DFT results

| Formula | Theory | Remark | Result |
|---|---|---|---|
| BF* dissociation to B* and F* on the Rh(211) surface | harmonic transition-state theory on rev-vdW-DF2 | this method missed its lab check on barriers | log10 of the forward rate constant in s⁻¹ (200 °C) -4.3; log10 of the forward rate constant in s⁻¹ (300 °C) -1.3; log10 of the forward rate constant in s⁻¹ (400 °C) 0.8; log10 of the backward rate constant in s⁻¹ (300 °C, per site at unit coverages) 5.8 |
| surface reaction N₂H₄(ads) + Br(ads) → NH₂NH(ads) + HBr(ads) on Mo(111) | harmonic transition-state theory on RPBE//rev-vdW-DF2 | - | log10 of the forward rate constant in s⁻¹ (200 °C, per site at unit coverages) -1.8; log10 of the forward rate constant in s⁻¹ (300 °C, per site at unit coverages) 0.9; log10 of the forward rate constant in s⁻¹ (400 °C, per site at unit coverages) 2.7; log10 of the backward rate constant in s⁻¹ (300 °C, per site at unit coverages) 10.7 |